Co$_7$Ag$_5$Cu$_2$ (P3m1)
functional: SevenNet-l3i5 (machine-learned potential)
energy of formation: 0.23 eV/atom

Zr$_3$MoC$_2$N$_2$ (Cm)
functional: DFT-PBEsol
volume: 11.7 Å³/atom

TaMn, (110)-oriented film, thickness ~13 Å, Co replacing the outermost Mn atoms
functional: DFT-r2SCAN
density of states within about 0.2 eV of the Fermi level: 0.359 states/eV per atom

IrPtSn4 (P4/mmm), (101) surface, 14.8 Å film
functional: DFT-HSE06
density of states within about 0.2 eV of the Fermi level: 0.228 states/eV per atom

Zr5Pb3Se (P63/mcm), Te substituting for Se, 1 in 4
functional: DFT (LDA)
density of states within about 0.4 eV of the Fermi level: 0.544 states/eV per atom

ScSiSe$_3$, substitutional Tl on the Si site in a sheet, 1 of 8 replaced
functional: DFT-r2SCAN
ionization energy: 5.96 eV

HfZrGe$_2$ (Pmc2$_1$), substitutional Ga on the Ge site (next to 2 Ge, 4 Hf and 3 Zr), 1 of 16 replaced
functional: DFT-r2SCAN
density of states within about 0.4 eV of the Fermi level: 0.301 states/eV per atom

CsKPdH$_2$(110) (I4mm), t$_{film}$ = 9.0 Å
functional: DFT-r2SCAN
ionization energy: 3.02 eV

MgCu$_2$Se$_2$(11$\bar{2}$0) (R$\bar{3}$m), t$_{film}$ = 15.7 Å
functional: HSEsol
electron affinity: 4.09 eV

ScRuCoP$_2$ (I$\bar{4}$m2)
functional: DFT-r2SCAN
lattice constant a: 3.799 Å
lattice constant c: 9.421 Å
density: 6.521 g/cm³
mean distance to the nearest neighbour: 2.379 Å
shortest distance between two atoms: 2.225 Å

ZrGeSSe3 (Cmc21), sheet, 2 layers
functional: vdW-DF3-opt1
ionization energy: 5.22 eV

Zr2AuC (Cmcm)
functional: DFT-PBEsol
volume: 16.2 Å³/atom